Simulation summary

crystal  symmetry  case  functional  remark  result
a-InGaZnO4  -  O atom (bonded to 2 In, 1 Ga and 1 Zn; 2.77 Å from the defect) at an O vacancy holding one H (charge +1; as H on metal; the missing O was bonded to 3 In; nearest metals In at 2.0 Å, In at 2.1 Å, In at 2.3 Å, Zn at 3.1 Å and In at 3.1 Å)  r²SCAN  not checked against measurements; a learned potential made the glass; without the cell's charged background, about 0.2 eV higher per unit of positive charge; with the core hole its sign may differ  initial-state O 1s core-level shift (CLS) from the mean O binding energy in the defect-free film 0.36 eV; change in the atom's initial-state O 1s binding energy on introducing the defect 0.01 eV
monoclinic zirconium dioxide  -  Al_Zr  HSE  -  distance between Al and its nearest neighbor O in the +1 charge state 1.83 Å; Al displacement from the ideal lattice site, charge state +1 0.46 Å; distance between Al and its nearest neighbor O in the -1 charge state 1.87 Å; Al displacement from the ideal lattice site, charge state -1 0.25 Å
rutile TiO2 with 2 Sc for Ti and 2 F for O in 8 formula units  -  lowest arrangement found, stress-free, space group P1, the ideal rutile cell's axes a ≤ b  r2SCAN+rVV10  not checked against measurements; the cell is polar, so this may be a frozen ferroelectric's response; undoped rutile TiO2 comes out much too soft; includes local shifts around the defects  ionic polarization calculated from formal charges 15.6 μC/cm2
planar-constrained hexagonal h-Ga0.75Sc0.25N with 4.17% of the cations replaced by Y  -  zero pressure, one Ga34Sc12Y2N48 SQS  r2SCAN+rVV10  -  effective coordination number of Ga 3.9; mean bond length of gallium atoms 1.991 Å; effective coordination number of Sc 4.6; mean bond length of scandium atoms 2.123 Å; effective coordination number of Y 4.8; mean bond length of yttrium atoms 2.231 Å
interface model of orthorhombic Hf0.5Zr0.5O2(100) on a-SiO2  -  Zr atom (bonded to 7 O at 1.97 to 2.54 Å; 2.2 Å from the defect's centre; 1.3 Å into the orthorhombic Hf0.5Zr0.5O2 from the interface) at an O vacancy (charge +2; 0.4 Å into the orthorhombic Hf0.5Zr0.5O2 from the interface) in a stack  r2SCAN ΔSCF on HSE06 geometries  atoms' shifts narrowly missed their lab check; one small model of the interface; the alloy is an ordered stand-in; atoms move off their sites  core-level Zr 3d binding-energy shift (relative to the mean line inside the orthorhombic Hf0.5Zr0.5O2 without the defect) 0.11 eV
dissociative electron attachment to gas-phase RhI(CO)2 yielding Rh(CO)2⁻ + I  -  -  PBE0-D3(BJ)//ωB97X-D3(BJ)  not checked against measurements  0 K thermochemical limit for the reaction 0.65 eV
the gas-phase reaction Pt(CH3)2(cod) → Pt(CH3)2 + cod  -  cod: 1,5-cyclooctadiene  optB88-vdW//PBE0-D3(BJ)  not checked against measurements  molar enthalpy of reaction at 298 K 211.9 kJ/mol
D022 Al3Hf(112) under a thin melt-quenched Al2O3 layer  -  layer of 52 atoms per nm², mean of 2 samples, 116 Å² surface cell  r2SCAN + Boltzmann transport  this method missed its lab check on pure metals; a learned potential made the layer  1 - p (0 for a specular surface) 0.855; ⟨Δρ·d⟩ per surface, average over current directions, thick film 22.67 μΩ cm nm; Δρ·d per surface, thick-film limit, I ∥ [11-1] 26.58 μΩ cm nm; Δρ·d per surface, thick-film limit, I ∥ [1-10] 18.74 μΩ cm nm
Ge(110), with one H on each top Ge atom  -  etch step (*Ge)(*GeH)2GeF + HF(g) + H2O(g) → (*Ge)(*GeH)GeF2 + *GeH2 + H2O(g) (HF breaking the Ge-Ge chain bond, with H2O as the proton's relay), 1.36 nm² cell  transition-state theory on HSE06-D3(BJ)//r2SCAN+rVV10  r2SCAN+rVV10 missed its lab check on barriers  log base 10 of the per-second reaction rate constant of the adsorbed species at 25 °C -29.2; log base 10 of the per-second reaction rate constant of the adsorbed species at 250 °C -11.6; log base 10 of the per-second reaction rate constant of the adsorbed species at 600 °C -2.3
the gas-phase dissociative electron attachment e⁻ + TeOBr2 → TeBr2⁻ + O  -  -  PBE0-D3(BJ)//ωB97X-D3(BJ)  not checked against measurements  0 K thermochemical limit for the reaction 0.74 eV
monoclinic hafnia  -  H_i-N_i complex, charge 0, C1 symmetry, local vibrational mode: the 3rd highest of 4, a bend or wag of H across its bond to N  PBEsol at r2SCAN's lattice  -  harmonic vibrational wavenumber 961 cm⁻¹
gas-phase dissociative ionization e⁻ + TaF5(NHMe2) → TaF5⁺ + HNMe2 + 2 e⁻  -  -  PBE0-D3(BJ)//ωB97X-D3(BJ)  not checked against measurements  0 K thermochemical limit for the reaction 14.70 eV
wurtzite Al0.67Sc0.33N alloyed with La at 16.7% of the cation sites  -  (0001) thin film, +1% epitaxial strain, one Al24Sc16La8N48 SQS supercell, lowest unconstrained path found for ferroelectric switching of 48 f.u.  GGA-PBEsol  not checked against measurements  ferroelectric switching barrier 28.3 meV per formula unit
N_O in amorphous In-Ga-Zn-O (In:Ga:Zn = 4:1:1)  -  first shell of the O site before the defect is introduced: Ga at 1.98 Å, In at 2.11, 2.23 and 2.43 Å  HSE  a learned potential made the glass; not checked against measurements, and a related check on crystals missed; one site in one model  transition level ε(+1/−1) measured from the VBM 1.74 eV
gaseous Rh(PF3)4  -  name: tetrakis(trifluorophosphine)rhodium  ωB97M-V//ωB97X-D3(BJ)  not checked against measurements  VIE 8.13 eV; adiabatic ionization energy 6.82 eV; EA_v 2.81 eV; adiabatic electron affinity (EA_a) 3.88 eV; vertical detachment energy (VDE) of the anion 4.84 eV
OH⁻ attack on a Si(OSiH3)3-OSiH3 cluster representing SiO2 with Si–O bond rupture in aqueous medium  -  3 additional explicit water molecules, 1 M etchant, associative mechanism  ωB97M-V/C-PCM//B3LYP-D4  this method missed its lab check  ΔG of the reactant complex vs. separated reactants (25 °C) 46.6 kJ/mol; relative Gibbs energy of TS1 (Si-O formation, 25 °C, separated reactants taken as zero) 53.9 kJ/mol; ΔG(INT) vs. separated reactants (adduct, 25 °C) 0.5 kJ/mol; free energy of the second transition state (Si–O bond breaking) relative to the isolated reactants at 25 °C 24.8 kJ/mol; Gibbs free energy of the product complex relative to the separated reactants at 25 °C -9.5 kJ/mol
uncovered (111) face of iridium  -  O atom (bonded to O, and to Ir of the surface; one of 2 alike) of intact adsorbed O2, at a coverage of 0.98/nm²  RPBE ΔSCF on r2SCAN+rVV10 geometries  -  O 1s BE (vs. E_F, one-point calibration to experiment) 530.84 eV
surface obtained by adding 3.5 H atoms per nm² to bare W(110)  -  recoil ejection of H from the surface, T = 0 K, cell area A = 0.85 nm², E_recoil = 3.352 eV, outward and ⊥ surface, outermost H bound to 3 substrate W atoms, single trajectory  r2SCAN molecular dynamics  -  local moment μ_H (within atomic spheres, t = 2.18 fs) 0.00 μB; local moment μ_H (within atomic spheres, t = 4.72 fs) 0.00 μB; local moment μ_H (within atomic spheres, t = 8.14 fs) 0.00 μB; local moment μ_H (within atomic spheres, t = 12.28 fs) 0.31 μB; local moment μ_H (within atomic spheres, t = 20.51 fs) 0.36 μB
amorphous phase of In-Ga-Zn-O with 3:2:1 cation stoichiometry  -  O atom (bonded to 2 Ga; 3.78 Å from the defect) at an O vacancy (charge 0; the missing O was bonded to 2 In, 1 Ga and 1 Zn; nearest metals Zn at 1.7 Å, Ga at 1.7 Å, In at 2.6 Å, In at 3.0 Å and In at 3.7 Å)  r²SCAN  not checked against measurements; a learned potential made the glass; with the core hole its sign may differ  initial-state O 1s core-level shift (CLS) from the mean O binding energy in the defect-free film 0.11 eV; change in the atom's initial-state O 1s binding energy on introducing the defect 0.12 eV
MgAu2Ga  P63/mmc  r2SCAN structure  HSE  -  ballistic conductance per unit area across the (0001) plane 0.362 ×10¹⁵ S/m²; ballistic conductance per unit area across the (10-10) plane 0.613 ×10¹⁵ S/m²; ballistic conductance per unit area across the (11-20) plane 0.584 ×10¹⁵ S/m²; ballistic conductance per unit area across the (10-11) plane 0.588 ×10¹⁵ S/m²
the gas-phase dissociative electron attachment e⁻ + RhCp(CNMe) → Rh(CNMe)⁻ + Cp  -  CNMe: methyl isocyanide  r2SCAN-D4//ωB97X-D3(BJ)  not checked against measurements; a ground state's spin is unsure  0 K thermochemical limit for the reaction 2.04 eV
bare TiN(100) versus amorphous SiO2 with 4.1 OH per nm²  -  initial uptake of trichloro(cyclopentadienyl)hafnium with no inhibitor, precursor at 10 Pa  transition-state theory on rev-vdW-DF2//r2SCAN+rVV10 (no better than guessing on published processes)  this method missed its lab check on sticking probabilities; first steps on ideal surfaces, not a film's selectivity; one patch of a glass that a learned potential made; the slab has a lower form; this approach missed its lab check on selectivity; uptake on SiO2 may be too low; uptake on TiN(100) may be too high  log10 of the uptake rate ratio, TiN(100) versus SiO2, 150 °C 2.3; log10 of the uptake rate ratio, TiN(100) versus SiO2, 250 °C 3.1
the gas-phase ligand exchange Pt(CH3)2(cod) + AlCl3 → Pt(CH3)(cod)Cl + Al(CH3)Cl2  -  cod: 1,5-cyclooctadiene  ωB97M-V//ωB97X-D3(BJ)  not checked against measurements  enthalpy change from reactants to products at 298 K 15.5 kJ/mol; ΔG_rxn (100 °C, 1 bar) 7.2 kJ/mol; ΔG_rxn (200 °C, 1 bar) 5.5 kJ/mol; ΔG_rxn (300 °C, 1 bar) 3.8 kJ/mol; ΔG_rxn (400 °C, 1 bar) 2.2 kJ/mol
amorphous SiOCN containing 11 atomic percent hydrogen (modeled as Si40O40N18C10H14)  -  one HF molecule, at one cell's bottleneck, in a ring of 12 Si, 1 C, 5 N and 6 O atoms, centred 2.33 Å from the nearest atom of the undisturbed glass, closest contact H to H 1.78 Å  r2SCAN on r2SCAN+rVV10 geometries  not checked against measurements; the glass is a bond-switching model; for the intact gas, which may also react with the glass; one of the path's saddles is unconfirmed, so the barrier may be too low  activation energy for permeation, from the gas phase to the top of the easiest path through the glass -0.07 eV; overall diffusion barrier along the optimal minimum-energy path (MEP) through the glass, referenced to the lowest-energy site 0.63 eV